First-principles data

compound & system & functional & remark & free-surface segregation energy from an interstitial site in bulk Cu (negative if bound) (solute at its most stable site on either fracture surface) [eV] \\
\hline
nitrogen at a Σ = 7 (111) twist boundary in an fcc copper bicrystal & 1 solute atom per 1.16 nm² & DFT (r2SCAN) & not checked against measurements & -0.69 \\